{"formula": "clean a-Al₂O₃ surface", "case": "aniline adsorbed, cell footprint 1.11 nm²", "xc": "transition-state theory on rev-vdW-DF2//r2SCAN+rVV10", "remark": "this method missed its lab check on desorption; one patch of a glass that a learned potential made", "activation energy for molecular desorption from the Arrhenius equation at 250 °C [eV]": 1.49, "log10 of the rate constant for non-dissociative desorption in s⁻¹ at 150 °C": 0.3, "log10 of the rate constant for non-dissociative desorption in s⁻¹ at 250 °C": 3.7, "log10 of the rate constant for non-dissociative desorption in s⁻¹ at 350 °C": 6.0, "log10 of the rate constant for non-dissociative desorption in s⁻¹ at 450 °C": 7.6}
{"formula": "methylated amorphous SiO₂ with 2.8 × 10¹⁴ Si-CH₃/cm² and 1.4 × 10¹⁴ OH/cm² (SiOCH model)", "case": "dimethylbis(methylcyclopentadienyl)hafnium adsorbed, cell footprint 1.45 nm²", "xc": "transition-state theory on r2SCAN+rVV10", "remark": "not checked against measurements; one patch of a glass that a learned potential made; the slab may have a lower form", "activation energy for molecular desorption from the Arrhenius equation at 250 °C [eV]": 0.69, "log10 of the pre-exponential factor for molecular desorption in s⁻¹ at 250 °C": 17.7, "log10 of the rate constant for non-dissociative desorption in s⁻¹ at 150 °C": 9.4, "log10 of the rate constant for non-dissociative desorption in s⁻¹ at 250 °C": 11.0, "log10 of the rate constant for non-dissociative desorption in s⁻¹ at 350 °C": 12.1, "log10 of the rate constant for non-dissociative desorption in s⁻¹ at 450 °C": 12.8}